Computed values

crystal & symmetry & method & V/N [Å³ per atom] \\
\hline
CoSiP2 & C2, No. 5 & PBEsol & 16.2 \\
YRuCoB2 & I-4m2 & PBEsol & 12.8 \\